First-principles data

N_O near the SiO<sub>2</sub>/GaN polar-face interfaces (interface 1 between GaN (Ga face, (0001)) and amorphous SiO<sub>2</sub>, 2.3 Å into the SiO<sub>2</sub>, 2 Si nearest neighbours) was studied in r2SCAN (remark: one site in one model; one charge is only metastable; the same calculation in HSE06 missed its lab check), where its (+1/0) charge transition level above the VBM of GaN equals -0.21 eV.